compound & space group & system & functional & remark & result \\
\hline
F_i in amorphous InGaZnO₄ with a low mass density of 5.53 g/cm³ & - & fluoride site at q = -1, bond lengths F–Zn 2.13 Å, F–In 2.16 and 2.38 Å, Fermi level at the CBM, relative to ½F₂ & HSE06 (relaxed in HSE06) & a learned potential made the glass; not checked against measurements; one site in one model & formation energy at charge -1 -3.23 eV \\
the aqueous cleavage of the Si-O bond of Si(OSiH3)2(OCH3)-OSiH3 (a cluster model of SiO2) by acid hydrolysis with H3O⁺ & - & 3 further explicit waters, etchant at 1 mol/L, associative path & ωB97M-V/SMD//B3LYP-D4 & this method missed its lab check; probably too high, as the hydronium must stay beside the bond & electronic energy of the reactant complex relative to the isolated reactants -38.1 kJ mol⁻¹; electronic energy of the first transition structure (Si–O formation accompanied by 2 H transfers) measured from the reactants at infinite separation 20.7 kJ mol⁻¹; relative electronic energy of the first intermediate (adduct, separated reactants = 0) 14.7 kJ mol⁻¹; electronic energy of the second intermediate (adduct) relative to the isolated reactants 14.4 kJ mol⁻¹; E_el(TS2, Si–O cleavage) − E_el(separated reactants) 17.1 kJ mol⁻¹; relative electronic energy of the product complex (separated reactants set to zero) -22.4 kJ mol⁻¹ \\
Mo & Im3̄m & point defect Bi_Mo & LAK + defect scattering theory & - & dρ_0/dc (c → 0) 8.50 μΩ cm per at.% \\
water attack on cluster-modeled SiGeSn (SiH₂(OH)-SnH₃) with Si-Sn bond rupture in aqueous solution & - & adduct-free direct route in pure H₂O, 3 explicit waters in addition to the reactants & ωB97M-V/SMD//B3LYP-D4 & this method missed its lab check & contribution of the gas-phase electronic energy to Δ‡G at T = 25 °C 121.6 kJ mol⁻¹; continuum solvation component of the Gibbs free energy barrier at 25 °C -101.9 kJ mol⁻¹; contribution of the zero-point energy change to the free energy of activation at 25 °C -3.8 kJ mol⁻¹; thermal enthalpy contribution to the Gibbs free energy of activation at 25 °C -0.8 kJ mol⁻¹; −TΔS‡ at 25 °C 40.8 kJ mol⁻¹ \\
bixbyite In₂O₃ & - & point defect Sr_In, In position of site symmetry S₆, defect charge -1, defect density 1E20/cm³, electron-phonon scattering not included & PBEsol (partly with r2SCAN force constants) + T-matrix and Boltzmann transport & the same calculation in r2SCAN missed its lab check on dopants that give free carriers & κ_lat at 300 K with the defects modeled as pure mass disorder 12.7 W/m·K \\
loss of one F atom from adsorbed SiHF₃ to the Ni/Si-terminated NiSi(111) surface, leaving SiHF₂* and F* & - & - & rev-vdW-DF2 & this method missed its lab check & activation barrier relative to the adsorbed reactant 0.84 eV; transition-state energy referenced to the vapour-phase reactant 0.60 eV \\
antiparallel bilayer of boron phosphide on WS2 in AbA Cb stacking & - & stacking sequence read from the bottom up, capital letters denote anions, lattice-matched by strain & rev-vdW-DF2 with spin-orbit coupling & not checked against measurements & valence band maximum at the K point with respect to the top-surface vacuum level -5.247 eV; VBM weight on layer 1 from the bottom 42 %; VBM weight on layer 2 from the bottom 57 %; E_CBM(K) − E_vac (top side) -4.412 eV; layer-projected weight of the conduction band minimum (CBM) on layer 1 from the bottom 2 %; layer-projected weight of the conduction band minimum (CBM) on layer 2 from the bottom 98 % \\
second transition state in the aqueous cleavage of the Si-C bond of Si(CH2SiH3)2(OH)-CH2SiH3 (a cluster model of SiC or SiCO) by acid hydrolysis with H3O⁺ & - & 3 further explicit waters, etchant at 1 mol/L, dissociative path; at this point: Si-C breaks and H transfer & B3LYP-D4/C-PCM & - & interatomic distance r(Si-C) for the bond to the departing group 2.828 Å; imag. freq. (abs. value) 460 cm⁻¹ \\
clean (0001) facet of Ru & - & reaction HfCp(NMe2)3 → C11H22HfN3* + H* (by C-H scission; HfCp(NMe2)3 = (cyclopentadienyl)tris(dimethylamido)hafnium) at a full inhibitor layer of diethyl sulfide (bound by Et2S → C2H5S* + C2H5*; 2.5 per nm²), supercell area 1.57 nm², p_gas = 10 Pa & transition-state theory on optB88-vdW//r2SCAN+rVV10 & not checked against measurements; an unconfirmed saddle; assumes that the H is carried off; the inhibitors move aside, over an unknown barrier; with estimated vibrations & log₁₀ of the net reaction rate per surface site (s⁻¹) at 150 °C, side reactions ignored -7.1; log₁₀ of the net reaction rate per surface site (s⁻¹) at 250 °C, side reactions ignored -7.1; log₁₀ of the net reaction rate per surface site (s⁻¹) at 350 °C, side reactions ignored -7.1 \\
wurtzite ZnO & P63mc & Hf migration by the interstitial mechanism, path: the lowest for long-range travel within one plane, charge +4 & r²SCAN & it may have changed its form; not checked against measurements & activation energy for migration under -2% biaxial strain in the (001) plane 1.676 eV \\
cyclo[C(CH₂CH₃)CH₂CH₂CH₂CH₂]* on Rh(211) & - & - & rev-vdW-DF2 & - & smallest bond length between C of the adsorbate and Rh of the surface 2.10 Å; smallest bond length between H of the adsorbate and Rh of the surface 1.84 Å; longest carbon-carbon bond length in the adsorbate 1.54 Å; d(C–H) in the adsorbate 1.23 Å \\
amorphous InGaZnO_x (In/Ga/Zn molar ratio 1/3/6) & - & Zn atom (bonded to 4 O at 1.93 to 2.01 Å), defect-free, melt-quenched sample 2 & HSE06 on r2SCAN geometries & such values missed their lab check; a learned potential made the glass & ⁶⁷Zn NMR quadrupolar coupling parameter C_Q 29.9 MHz \\
the reaction Mo(NH3)Cl2* → Mo(HCl)(NH2)Cl* on Mo/N-terminated β-Mo2N(001) & - & - & r2SCAN+rVV10//rev-vdW-DF2 & the same calculation in rev-vdW-DF2 missed its lab check & activation barrier relative to the adsorbed reactant 1.79 eV \\
nitrogen-on-oxygen substitutional defect in amorphous indium-gallium-zinc oxide (In:Ga:Zn molar ratio of 2:1:2) & - & charge +1, as N bonded to an O, with O bonded to Zn at 1.99 Å, Ga at 2.11 Å, Ga at 2.19 Å, and N bonded to Zn at 2.02 Å, In at 2.14 Å, In at 2.17 Å & r²SCAN & a learned potential made the glass & O–N bond distance 1.519 Å; highest harmonic wavenumber of the defect with the host atoms frozen 768 cm⁻¹; net Bader charge of that oxygen atom -0.92 e; net Bader charge of that nitrogen atom -0.87 e \\
amorphous InGaZnO_x (In/Ga/Zn molar ratio 1/3/2) & - & Zn atom (bonded to 4 O; 2.75 Å from the defect) at interstitial H (charge +1; as a hydroxyl; nearest metals Ga at 2.3 Å, Zn at 2.4 Å, Zn at 2.7 Å, Zn at 2.7 Å and Ga at 3.2 Å) & LAK on r2SCAN geometries & such values missed their lab check; a learned potential made the glass & ⁶⁷Zn NMR quadrupolar coupling parameter C_Q 46.1 MHz \\
amorphous Si3N4 with 4.3 NH2 and 4.3 NH per nm² & - & reaction Ru(dmbd)(CO)3 → Ru(dmbd)(CO)2* + CO (Ru(dmbd)(CO)3 = tricarbonyl(2,3-dimethylbutadiene)ruthenium) at a full inhibitor layer of butanal (bound by butanal → C4H8O*; 0.9 per nm²), 1.16 nm² cell & ωB97M-V//r2SCAN+rVV10 & not checked against measurements; from a constrained structure, not a true saddle; its edge-sharing tetrahedra may be unusually reactive; one patch of a glass that a learned potential made; the constraint may raise the top; the slab has a lower form; the true top may be higher & transition-state energy relative to the separated reactants 0.91 eV; activation barrier relative to the adsorbed state 1.77 eV; ΔE‡ shift of the TS level by the inhibitor (inhibited − uninhibited, best site on each) -0.33 eV \\
ZnSe & F4̄3m & pure-edge Lomer dislocation with b = a/2⟨110⟩, 1/2⟨110⟩(001) slip system, line along ⟨110⟩, most stable core structure found, dipole array with a core–core distance of 19 Å & HSE06 on r2SCAN geometries & not checked against measurements; the crystal between the cell's cores is strongly sheared & mean line energy of the Se and Zn cores, including core and elastic contributions 1.012 eV/Å \\
amorphous InGaZnO_x (In/Ga/Zn molar ratio 10/1/1) & - & O atom (neighbours In at 2.10 Å (which has 6 O), In at 2.19 Å (6 O), In at 2.26 Å (6 O), In at 2.37 Å (6 O)), defect-free, melt-quenched sample 1, broadened by 1 eV, energy scale aligned to the experimental peak of ZnO & LAK with a full core hole on r2SCAN geometries & such values missed their lab check; a learned potential made the glass & X-ray absorption onset E_onset at the O K edge (0.25 Mb criterion) 531.46 eV; center of gravity of the O K-edge absorption from 528 to 548 eV 537.94 eV; photon energy of the 1st of 2 absorption maxima at the oxygen K edge 533.4 eV; absorption peak position E_peak at the O K edge (peak 2 of 2) 538.0 eV \\
amorphous InGaZnO_x (In/Ga/Zn molar ratio 3/1/2) & - & O atom (bonded to 2 In, 1 Ga and 1 Zn; 3.61 Å from the defect) at interstitial H (charge -1; as H on metal; nearest metals In at 1.7 Å, Ga at 1.9 Å, Zn at 2.9 Å, Ga at 3.0 Å and Ga at 3.2 Å) & r²SCAN & such values missed their lab check; a learned potential made the glass; usually not the lowest form at this charge & electric quadrupole coupling constant C_Q of the O-17 nucleus 3.09 MHz; electric field gradient asymmetry parameter 0.34 \\
amorphous In-Ga mixed oxide with a molar In-to-Ga ratio of 1:5 & - & In atom (with a share of the trapped electrons; neighbours O at 2.18, 2.18, 2.23 and 2.42 Å; nearest metal Ga at 2.64 Å; 1.52 Å from the defect) at an O vacancy (charge 0; the missing O was bonded to 1 In and 2 Ga; nearest metals In at 1.5 Å, Ga at 1.8 Å, Ga at 2.5 Å, Ga at 3.4 Å and Ga at 3.7 Å) & r²SCAN & such values missed their lab check, which had only other elements; a learned potential made the glass & indium-115 quadrupolar coupling C_Q -185 MHz; electric field gradient asymmetry parameter 0.69 \\
Si₂ON₂ & Cmc2₁ & point defect Ge_Si, atoms exchanged with reservoirs of the pure elements & rev-vdW-DF2 with HSE06 band edges & not checked against measurements & defect formation energy at mid-gap 3.01 eV; equilibrium charge state for a mid-gap Fermi level 0.00 e \\
beta-Ga₂O₃ & - & V_Ga–Hᵢ center, charge -2, on the Ga site with 4 O at 1.84 to 1.87 Å, the Ga site with 4 O at 1.84 to 1.87 Å and the Ga site with 4 O at 1.84 to 1.87 Å, atom: O with 3 Ga at 1.89 to 1.94 Å, 2.0 Å from the defect & HSE06 ΔSCF on r2SCAN geometries & such values missed their lab check & O 1s core-level shift relative to the same site in the perfect crystal -1.85 eV; O 1s core-level shift with respect to the site-averaged pristine bulk value -1.75 eV \\
AlSb & - & point defect Co_Al & HSE06 & this method missed its lab check & most positive thermodynamically stable charge state 0.00 e \\
La in place of Hf paired with a vacancy of O at the 180° domain wall on (100) in polar orthorhombic (Pca21) Hf0.5Zr0.5O2 & - & with the tetragonal pattern kept and the polar layers in register, cations ordered in planes that alternate along c, charge +1, defect at (0, 0, 0) and (0.25, -0.25, 0.25) of the non-polar parent's cell, 3-fold O site, one defect per 51 Å² of wall & r2SCAN on r2SCAN+rVV10 geometries & not checked against measurements; the defect changes its form as the wall passes; the defect's form is only metastable; uncorrected for its images' field, which can attract the wall & unsigned energy difference of the defect between the two domains 0.453 eV \\
InP & - & point defect Moᵢ & DD-RSH-CAM & a lower state may be missing; a charge may not be stable; a further charge may be stable; this method missed its lab check & most positive thermodynamically stable charge state 3 e \\
gas-phase reaction Ru(C2H5)Cp(CO)2 + cyclo[CH2SiH2CH2SiH2] → Ru(CH2SiH2CH2SiH2CH2CH3)Cp(CO)2 & - & second reactant: a molecular model of a carbosilane ring of two Si; surface modeled: a low-k organosilicate & PBE0-D3(BJ)//ωB97X-D3(BJ) & not checked against measurements; part of the path wasn't followed, so the barrier may be higher & 298 K enthalpy of the transition structure for elementary step 2 of 2 on the singlet PES relative to infinitely separated reactants 174.1 kJ mol⁻¹ \\
180° domain wall on the (100) plane in tetragonal BaTiO₃ & - & -1.5% epitaxial strain, polar axis along the film normal & r2SCAN+rVV10 & not checked against measurements & theoretical band gap (of a single domain, on the supercell's k-mesh) 2.3 eV; theoretical band gap (with the walls, on the supercell's k-mesh) 2.3 eV; VBM shift relative to a single domain 0.00 eV; E_c − E_c(single domain) -0.01 eV \\
the reactant complex of the gas-phase reaction MoCl5 + SiF(OSiH3)3 → MoCl4F + SiCl(OSiH3)3 & - & doublet; second reactant: a molecular model of a fluoride; surface modeled: silica & r2SCAN-D4//ωB97X-D3(BJ) & not checked against measurements & enthalpy relative to the separated reactants at 298 K -33.6 kJ mol⁻¹ \\
t-HfO₂ (101) slab in vacuum (P42/nmc, 6 cation layers) & - & 3.6 × 3.6 × 5.2 Å cell setting, bare surfaces, 1 Hf replaced by Ca in the topmost cation layer and 1 O removed from the slab per 45 Å² cell & r2SCAN on r2SCAN+rVV10 geometries & not checked against measurements; includes the doped film's leaving its phase & solution energy (taking up rock-salt CaO and giving off monoclinic HfO2) -2.622 eV per Ca; Δ(E_vac,near − E_vac,far) on doping (faces near to and far from the dopants) 1.62 eV \\
intermediate in the insertion reaction TiBr₄ + SiH₂ → Ti(SiH₂Br)Br₃ in the gas phase & - & singlet state, off-pathway, with both old and new bonds present & PW6B95-D3(BJ)//ωB97X-D3(BJ) & not checked against measurements & enthalpy relative to the separated reactants at 298 K -133.9 kJ mol⁻¹ \\
amorphous In-Zn oxide (In:Zn = 1:3) & - & Zn atom (neighbours O at 1.92, 1.93 and 2.02 Å; H at 1.60 Å; nearest metal Zn at 2.64 Å; 1.6 Å from the defect) at an O vacancy holding two H (charge +2; as one H on metal and a hydroxyl; the missing O was bonded to 2 In and 2 Zn; nearest metals Zn at 1.8 Å, Zn at 2.3 Å, In at 2.5 Å, In at 2.6 Å and Zn at 2.8 Å) & r2SCAN ΔSCF & not checked against measurements; a learned potential made the glass; without the cell's charged background, about 0.2 eV higher per unit of positive charge & ΔE_B(Zn 2p) with respect to the pristine-film Zn average 0.34 eV \\
S substituting for Co at the coincidence interface of Si-terminated CoSi2(111) with N-terminated WC-type TaN(0001) & - & solute coverage 1 atom per 0.86 nm², 7:12 coincidence cell, 10.9° rotation, TaN strained -2.2% and -2.2% & RPBE & not checked against measurements; an idealized interface, with no sites tried inside the TaN; a lower structure may exist; the clean interface may be only metastable & solute binding energy at the most stable site relative to a substitutional site in bulk CoSi₂, negative if bound -1.00 eV \\